Computed values

- YRuWO6 (Pna21): r2SCAN meta-GGA bulk modulus 181 GPa
- ordered PbTe0.75S0.25 (R-3m): r2SCAN+rVV10 bulk modulus 48 GPa
- TaNbNi8 (P4/m): r2SCAN meta-GGA bulk modulus 232 GPa
- TiVON (P4/mmm): r2SCAN meta-GGA bulk modulus 246 GPa
- CePtSn (F-43m): r2SCAN meta-GGA bulk modulus 103 GPa
- Y2AlGe2 (P4/mbm): r2SCAN meta-GGA bulk modulus 82 GPa
- Sc3PbBiTe (P63mc): r2SCAN+rVV10 bulk modulus 64 GPa
- SiOS (I-43m): r2SCAN meta-GGA bulk modulus 12 GPa
- TiPdPb (I-4c2): r2SCAN meta-GGA bulk modulus 107 GPa
- CrMoN4 (P-6m2): r2SCAN meta-GGA bulk modulus 268 GPa
- Cu2AgP6 (P21/c): r2SCAN meta-GGA bulk modulus 86 GPa
- BeGeB2N4 (I-42m): r2SCAN meta-GGA bulk modulus 288 GPa